Computed values

Crystal & Space group & Case & Method & Remark & Result \\
\hline
Mn₃Si₂ & R3̄m, #166 & - & SevenNet-l3i5 (machine-learned potential) & - & lowest ω_opt(Γ) (< 0 if imaginary) 67.12 cm-1 \\
Ag₈Cd & I4/mmm, #139 & - & MACE-MPA-0 (machine-learned potential) & - & lowest ω_opt(Γ) (< 0 if imaginary) 79.47 cm-1 \\
CuNi₅Al₂ & I4/mmm, #139 & - & DFT (PBEsol) & - & lowest ω_opt(Γ) (< 0 if imaginary) 123.7 cm-1 \\
Zr₂V₂C₃ & R3m, #160 & - & PET-OMAD-S (machine-learned potential) & - & lowest ω_opt(Γ) (< 0 if imaginary) 99.03 cm-1 \\
Pd₈Sn₃ & C2/m, #12 & - & r2SCAN meta-GGA & - & lowest ω_opt(Γ) (< 0 if imaginary) 46.97 cm-1 \\
PbNb₆Se₁₆ & Amm2, #38 & - & SevenNet-l3i5 (machine-learned potential) & - & lowest ω_opt(Γ) (< 0 if imaginary) -40.17 cm-1 \\
ScVFe₂C & P4/mmm, #123 & - & DFT (PBEsol) & - & lowest ω_opt(Γ) (< 0 if imaginary) 81.28 cm-1 \\
CaSnS₂ & P4/mmm, #123 & - & DFT (PBEsol) & - & lowest ω_opt(Γ) (< 0 if imaginary) 67.86 cm-1 \\
aluminum monoselenide & - & two-dimensional crystal, ε_biax = +2% in plane & r2SCAN meta-GGA & - & lowest ω_opt(Γ) (< 0 if imaginary) 64.46 cm-1 \\
MgMn₂Hg₂Te₅ & Imm2, #44 & - & PET-OMat-S (machine-learned potential) & - & lowest ω_opt(Γ) (< 0 if imaginary) 20.98 cm-1 \\
CoNi₆Ga & P4/mmm, #123 & - & MACE-MPA-0 (machine-learned potential) & - & lowest ω_opt(Γ) (< 0 if imaginary) 136.3 cm-1 \\
CH2ClI & Pna21 & - & PET-MAD-S 1.6+D3(BJ) (machine-learned potential) & - & lowest ω_opt(Γ) (< 0 if imaginary) 10.88 cm-1 \\
PtCo4Pd & P3m1 & - & EAM (force field) & - & lowest ω_opt(Γ) (< 0 if imaginary) 52.69 cm-1 \\
Co5Pt2Ni & R3m & - & PET-OMat-S (machine-learned potential) & - & lowest ω_opt(Γ) (< 0 if imaginary) 40.86 cm-1 \\
Cs2SnBr4I2 & I4/mmm & - & BEEF-vdW & - & lowest ω_opt(Γ) (< 0 if imaginary) 16.00 cm-1 \\
FeCoPt5 & R3m & - & PET-OMat-S (machine-learned potential) & - & lowest ω_opt(Γ) (< 0 if imaginary) 32.81 cm-1 \\
SrLi₂Pt & Cmcm, #63 & - & DFT (PBEsol) & - & lowest ω_opt(Γ) (< 0 if imaginary) 40.10 cm-1 \\
Co₂AgGe₄ & R3̄m, #166 & - & PET-OMat-S (machine-learned potential) & - & lowest ω_opt(Γ) (< 0 if imaginary) 64.01 cm-1 \\
LaCr₂SiGeC & P4mm, #99 & - & HSE06 hybrid DFT & - & lowest ω_opt(Γ) (< 0 if imaginary) 147.2 cm-1 \\
Ni₂CuSb & P4/mmm, #123 & - & DFT (PBEsol) & - & lowest ω_opt(Γ) (< 0 if imaginary) 135.0 cm-1 \\
Mg3Sc2O6 & R3m & - & DFT (PBEsol) & - & lowest ω_opt(Γ) (< 0 if imaginary) 78.58 cm-1; mean high-frequency relative permittivity 3.703; orientationally averaged refractive index in the long-wavelength limit 1.924; optical birefringence (extraordinary minus ordinary) -0.065 \\
CoPt3 & P4/nmm & - & PET-OMat-S (machine-learned potential) & - & lowest ω_opt(Γ) (< 0 if imaginary) 40.37 cm-1 \\
carbon oxysulfide & R3m, #160 & under 4.5 GPa pressure & optB88-vdW & - & lowest ω_opt(Γ) (< 0 if imaginary) 181.5 cm-1 \\
LaInWO₆ & P312, #149 & - & PET-OMat-S (machine-learned potential) & - & lowest ω_opt(Γ) (< 0 if imaginary) 73.77 cm-1 \\
Cu₄PtAl₅ & P4/mmm, #123 & - & DFT (PBEsol) & - & lowest ω_opt(Γ) (< 0 if imaginary) 66.87 cm-1 \\
C₁₆H₁₀O₄S₁₀ & P1̄, #2 & under 2 GPa pressure & rVV10 & doubtful: the cell isn't fully relaxed & lowest ω_opt(Γ) (< 0 if imaginary) 35.92 cm-1 \\
BeCd₃S₂Te₂ & R3m, #160 & - & DFT (PBEsol) & - & lowest ω_opt(Γ) (< 0 if imaginary) 23.28 cm-1 \\
ScRh2Ga4 & R-3m & - & DFT (PBEsol) & - & lowest ω_opt(Γ) (< 0 if imaginary) 84.22 cm-1 \\
AlPb2TaO6 & Fm-3m & - & DFT (PBEsol) & - & lowest ω_opt(Γ) (< 0 if imaginary) 30.70 cm-1 \\
Ta2Nb2CN & P3m1 & - & PET-OMAD-S (machine-learned potential) & - & lowest ω_opt(Γ) (< 0 if imaginary) 52.46 cm-1 \\
YbCuIn₂ & Cmcm, #63 & - & MACE-MPA-0 (machine-learned potential) & - & lowest ω_opt(Γ) (< 0 if imaginary) 53.35 cm-1 \\
Cd₄Bi₂O & I4/mmm, #139 & - & MACE-MPA-0 (machine-learned potential) & - & lowest ω_opt(Γ) (< 0 if imaginary) 30.19 cm-1 \\